DFT results

## ZrIr2Co (space group C2/m)
DFT (PBEsol) results
N(E) within ~0.4 eV of E_F: 0.977 states/eV per atom